{"compound": "(0001) surface of AlN, hydrogen-terminated away from the reaction site", "system": "reaction Cl* → Cl(g) (desorption of a radical) at a surface Al atom, 75% H coverage of the top-layer atoms, H bonded to a neighbouring Al, lateral cell area 1.00 nm²", "method": "r2SCAN+rVV10", "length of the Al-Cl bond before it breaks [Å]": 2.11}
{"compound": "GSF configuration at 50% of the 1/6[11-2] slip vector on (111) in a chemically disordered fcc Al0.917Li0.083 alloy", "system": "segregation not included", "method": "PBEsol on r2SCAN geometries", "remark": "not checked against measurements", "GSFE [mJ/m²]": 160}
{"compound": "gas-phase dissociation BH2(vinyl) → BH2 + C2H3", "method": "ωB97M-V//ωB97X-D3(BJ)", "remark": "not checked against measurements", "bond cleavage energy at 0 K [eV]": 5.07}
{"compound": "yttrium-doped wurtzite Al0.67Sc0.33N (8.33% of cation sites)", "system": "(0001) thin film under -3% biaxial strain, one quasirandom Al28Sc16Y4N48 supercell", "method": "HSE06 on r2SCAN+rVV10 geometries", "remark": "this method missed its lab check", "calculated Eg (counting any defect levels) [eV]": 4.41}